First-principles data

Within r2SCAN meta-GGA, the (10-11) surface of hexagonal Mn5Si3 (space group P63/mcm) (ending in half a plane of Mn over MnSi, MnSi, MnSi, 2 Mn and MnSi) is found to have a displacement of surface manganese atoms away from the middle of the slab of -0.28 Å. Within r²SCAN+rVV10, the (103) surface plane of Sr<sub>4</sub>As<sub>2</sub>O (space group I4/mmm) (top layer half a layer of Sr, then As) is found to have a specific surface energy of 0.88 J m-2. A self-trapped hole in InGaAs2 (space group I-42d) was studied in r²SCAN+rVV10 (remark: no self-trapped carrier was found), where its polaron binding energy equals 0.00 eV. Within r2SCAN meta-GGA, the (331) surface plane of cubic barium fluoride (space group Fm-3m) (top layer F, then Ba) is found to have an energy of filled surface states above the top of the valence band of 0.27 eV and a mean in-plane tensile surface stress of 0.4 N/m. The point defect Ho<sub>Sr</sub> in SrMg<sub>3</sub>TiN<sub>4</sub> (space group I4<sub>1</sub>/a) was studied in r²SCAN with HSE06 band edges (remark: further charges may be stable; 4f levels left out), where its (+1/0) CTL above the VBM equals 3.01 eV and its (+1/0) CTL below the CBM equals 0.58 eV. Within r2SCAN meta-GGA, the (100) surface of Nd2Zn5Sn (space group Cmcm) (ending in Nd2Zn5Sn over Nd2Zn5Sn) is found to have a mean in-plane tensile surface stress of 1.3 N/m. The point defect Mg<sub>i</sub> in CaMgP<sub>2</sub>O<sub>7</sub> (calcium magnesium pyrophosphate) (space group P-1) (in the growth that favours it most) was studied in r²SCAN with HSE06 band edges (remark: further charges may be stable), where its defect formation energy ΔH<sub>D</sub>,q (q = +2, E<sub>F</sub> = E<sub>V</sub>) equals -4.24 eV, its defect formation energy ΔH<sub>D</sub>,q (q = +1, E<sub>F</sub> = E<sub>V</sub>) equals 1.22 eV and its defect formation energy ΔH<sub>D</sub>,q (q = 0, E<sub>F</sub> = E<sub>V</sub>) equals 6.14 eV. The (101) surface of Ti4IrAg (space group P4/mmm) (ending in Ti over Ti and IrAg) was studied in r2SCAN meta-GGA, where its mean in-plane tensile surface stress equals 2.8 N/m.